First-principles data

[r²SCAN] trigonal sodium strontium tantalum oxide (NaSr2Ta3O9) (space group #164): density of states within about 0.4 eV of the Fermi level = 0.194 states/eV per atom
[HSE] Mo2GaC MAX phase (space group #194), substitutional Sn on the Mo site, substituted fraction x = 1/16: density of states within about 0.4 eV of the Fermi level = 0.450 states/eV per atom